Simulation summary

[r²SCAN+rVV10] C6H14N4O2 (space group C2/c): C 2p PDOS per atom integrated over occupied states = 2.6, occupied C 2p band centre relative to the VBM = -5.12 eV, H 1s PDOS per atom integrated over occupied states = 0.6, occupied H 1s band centre relative to the VBM = -5.92 eV, O 2p PDOS per atom integrated over occupied states = 4.8, occupied O 2p band centre relative to the VBM = -2.86 eV
[r2SCAN meta-GGA] KIrV2O8 (space group C2/m): K 3p PDOS per atom integrated over occupied states = 6.0, centroid of the occupied K 3p PDOS (EF = 0) = -11.98 eV, Ir 5d PDOS per atom integrated over occupied states = 6.2, centroid of the occupied Ir 5d PDOS (EF = 0) = -4.72 eV, V 3d PDOS per atom integrated over occupied states = 3.0, centroid of the occupied V 3d PDOS (EF = 0) = -4.03 eV
[r2SCAN meta-GGA] Ca2La2PdPt2 (space group C2/m): Pt 5d PDOS per atom integrated over occupied states = 9.2, centroid of the occupied Pt 5d PDOS (EF = 0) = -3.19 eV
[r²SCAN+rVV10] C15H11ClO2 (space group P-1): Cl 3p PDOS per atom integrated over occupied states = 5.1, occupied Cl 3p band centre relative to the VBM = -3.27 eV
[r2SCAN meta-GGA] BaGaF5 (space group P2_1): Ba 5p PDOS per atom integrated over occupied states = 5.9, occupied Ba 5p band centre relative to the VBM = -8.51 eV, Ga 4s PDOS per atom integrated over occupied states = 0.4, occupied Ga 4s band centre relative to the VBM = -4.87 eV, Ga 4p PDOS per atom integrated over occupied states = 0.6, occupied Ga 4p band centre relative to the VBM = -2.97 eV
[r2SCAN meta-GGA] Cs2K4Mg2O5 (space group C2/m): Cs 5p PDOS per atom integrated over occupied states = 5.9, occupied Cs 5p band centre relative to the VBM = -8.32 eV, K 3p PDOS per atom integrated over occupied states = 6.0, occupied K 3p band centre relative to the VBM = -12.57 eV, O 2p PDOS per atom integrated over occupied states = 5.4, occupied O 2p band centre relative to the VBM = -0.57 eV
[r2SCAN meta-GGA] Zr5Si2P2 (space group Cmce): Zr 4d PDOS per atom integrated over occupied states = 3.2, centroid of the occupied Zr 4d PDOS (EF = 0) = -2.47 eV, Si 3p PDOS per atom integrated over occupied states = 2.9, centroid of the occupied Si 3p PDOS (EF = 0) = -3.33 eV, P 3p PDOS per atom integrated over occupied states = 3.8, centroid of the occupied P 3p PDOS (EF = 0) = -3.85 eV
[r2SCAN meta-GGA] Rb2PbBe2F8 (space group R-3m): Rb 4p PDOS per atom integrated over occupied states = 6.0, occupied Rb 4p band centre relative to the VBM = -7.23 eV, Pb 6s PDOS per atom integrated over occupied states = 1.9, occupied Pb 6s band centre relative to the VBM = -3.94 eV, Pb 6p PDOS per atom integrated over occupied states = 0.6, occupied Pb 6p band centre relative to the VBM = -2.61 eV
[r2SCAN meta-GGA] tetragonal Mo5Si3 (space group I4/mcm): Mo 4d PDOS per atom integrated over occupied states = 5.4, centroid of the occupied Mo 4d PDOS (EF = 0) = -3.08 eV, Si 3p PDOS per atom integrated over occupied states = 2.7, centroid of the occupied Si 3p PDOS (EF = 0) = -4.50 eV
[r²SCAN+rVV10] CsRbHgCl4 (space group P2_1/m): Cl 3p PDOS per atom integrated over occupied states = 5.7, occupied Cl 3p band centre relative to the VBM = -1.28 eV
[r2SCAN meta-GGA] LiH2PO3 (space group Pna2_1): H 1s PDOS per atom integrated over occupied states = 0.7, occupied H 1s band centre relative to the VBM = -4.28 eV, P 3p PDOS per atom integrated over occupied states = 1.5, occupied P 3p band centre relative to the VBM = -4.74 eV, O 2p PDOS per atom integrated over occupied states = 5.1, occupied O 2p band centre relative to the VBM = -2.25 eV
[r2SCAN meta-GGA] ZrTi4Ga2 (space group Cmmm): Zr 4d PDOS per atom integrated over occupied states = 3.0, centroid of the occupied Zr 4d PDOS (EF = 0) = -1.44 eV, Ti 3d PDOS per atom integrated over occupied states = 2.9, centroid of the occupied Ti 3d PDOS (EF = 0) = -1.16 eV, Ga 4s PDOS per atom integrated over occupied states = 1.1, centroid of the occupied Ga 4s PDOS (EF = 0) = -6.70 eV
[r2SCAN meta-GGA] CaMnFeC2 (space group I-4m2): Mn 3d PDOS per atom integrated over occupied states = 5.8, centroid of the occupied Mn 3d PDOS (EF = 0) = -3.16 eV, Fe 3d PDOS per atom integrated over occupied states = 6.8, centroid of the occupied Fe 3d PDOS (EF = 0) = -2.69 eV, C 2p PDOS per atom integrated over occupied states = 3.5, centroid of the occupied C 2p PDOS (EF = 0) = -4.41 eV
[r2SCAN meta-GGA] Sc4TiO4Se4 (space group C2/m): Se 4p PDOS per atom integrated over occupied states = 4.7, occupied Se 4p band centre relative to the VBM = -2.33 eV
[r2SCAN meta-GGA] Y(SO4)(OH) (space group P2_1/c): O 2p PDOS per atom integrated over occupied states = 4.9, occupied O 2p band centre relative to the VBM = -2.73 eV
[r²SCAN+U] CuFeV2O7 (space group C2): O 2p PDOS per atom integrated over occupied states = 4.9, occupied O 2p band centre relative to the VBM = -4.70 eV